DFT results

Calculations on tetragonal K2MnCl4Br2 (#139) with RS-DDH yield a calculated band gap of 2.09 eV.

With mBEEF, we obtain for rhombohedral ordered Ge0.5Si0.5C (#160) (shear strain of +3.6% between the [1-100] and [0001] directions) a calculated band gap of 0.42 eV.

With MACE-MPA-0+D3(BJ) (machine-learned potential), we obtain for tetragonal ScZrTaO6 (#102) (+1.2% (001) biaxial strain) an energy relative to the unstrained cell of 3.744 meV/atom and a mean in-plane stress, positive in tension of 3.980 GPa.

Calculations on Ta2AgCl12 (P-1) with rVV10 (remark: doubtful: the average over energy may be far from the value at the Fermi level itself, and can even change the other way) yield a density of states within about 0.4 eV of the Fermi level of 0.260 states/eV per atom.

Calculations on tetragonal LiAg3I4 (#121) with PBEsol+D3 yield a volume of 32.6 Å³ per atom.

Calculations on Al6P5As (P3m1) (at 1.5 GPa) with BEEF-vdW yield a volume of 20.9 Å³ per atom.

With PBEsol, we obtain for tetragonal La3O4Br (#123) a lowest optical phonon at the zone centre (negative if imaginary) of 28.55 cm⁻¹, a mean electronic relative permittivity of 4.528, a long-wavelength refractive index (mean over directions) of 2.128 and a birefringence (extraordinary less ordinary index) of -0.167.

With HSE06, we obtain for orthorhombic Cs2TlCl3 (#71) (+1.5% (001) biaxial strain) a calculated smallest direct gap of 5.146 eV, an energy relative to the unstrained cell of 1.289 meV/atom and a mean in-plane stress, positive in tension of 0.334 GPa.